HISS + one-dimensional multiphonon theory with HSE06 coupling run on m-hafnium dioxide, Nb–H defect pair (Nb(Hf)–H(i)), net spin 1 μB at charge +1 and 0 μB at charge 0, in a metastable form at charge +1 (remark: a lower electronic state was found; one vibration describes it poorly; the host also self-traps holes; such values missed their lab check badly, and real capture can be far faster) finished: direct multiphonon capture cross-section at 300 K (hole capture at charge 0) = 1.9e-18 cm²
DD-r²SCAN + one-dimensional multiphonon theory with HSE06 coupling run on wurtzite aluminium nitride, N self-interstitial, net spin 1 μB at charge +2 and 2 μB at charge +1 (remark: other routes probably dominate; depends on where the coupling is taken; such values missed their lab check badly, and real capture can be far faster) finished: direct multiphonon capture cross-section at 300 K (hole capture at charge +1) = 8.2e-20 cm²
DD-r²SCAN + one-dimensional multiphonon theory with HSE06 coupling run on diamond cubic elemental silicon, As–Pt defect pair (As(Si)–Pt(Si)), net spin 1 μB at charge 0 and 2 μB at charge -1 (remark: the spin is unsure; such values missed their lab check badly, and real capture can be far faster) finished: direct multiphonon capture cross-section at 300 K (electron capture at charge 0) = 1.9e-15 cm²
r²SCAN + one-dimensional multiphonon theory with HSE06 coupling run on alpha-gallium(III) nitride, O–H defect pair (O(N)–H(i)), net spin 0 μB at charge +2 and 1 μB at charge +1, in a metastable form at charge +2 (remark: one charge is never the lowest (negative U); the pair isn't bound at some charges; other routes probably dominate; such values missed their lab check badly, and real capture can be far faster) finished: direct multiphonon capture cross-section at 300 K (hole capture at charge +1) = 1.1e-24 cm²